Simulation summary

## iron(II) dihydrogen diphosphate (FeH₂P₂O₇) (No. 15)
r2SCAN+U results
density of states effective mass for electrons: 21 mₑ
effective conduction band density of states (300 K): 2.5e+21 cm^-3
splitting between the lowest CB and the next like-spin CB: 0.00 eV
hole density-of-states effective mass: 28 mₑ
effective DOS Nv (T = 300 K): 3.8e+21 cm^-3
splitting between the top valence band and the next same-spin band: 0.00 eV

## PmRbTe₂ (No. 166)
r2SCAN+rVV10 results
density of states effective mass for electrons: 1.3 mₑ
effective conduction band density of states (300 K): 3.8e+19 cm^-3
CB1–CB2 separation: 1.97 eV
effective mass (holes): 0.54 mₑ
hole density-of-states effective mass: 1.1 mₑ
effective DOS Nv (T = 300 K): 2.7e+19 cm^-3

## Ir₂HgS₄ (No. 227)
r²SCAN results
density of states effective mass for electrons: 1.5 mₑ
effective conduction band density of states (300 K): 4.4e+19 cm^-3
CB1–CB2 separation: 0.04 eV
effective mass (holes): 1.6 mₑ
hole density-of-states effective mass: 7.5 mₑ
effective DOS Nv (T = 300 K): 5.1e+20 cm^-3

## MnTlFrCl₄ (No. 11)
r2SCAN+U+rVV10 results
density of states effective mass for electrons: 2.3 mₑ
effective conduction band density of states (300 K): 8.9e+19 cm^-3
splitting between the lowest CB and the next like-spin CB: 0.20 eV
effective mass (holes): 2.5 mₑ
hole density-of-states effective mass: 5.0 mₑ
effective DOS Nv (T = 300 K): 2.8e+20 cm^-3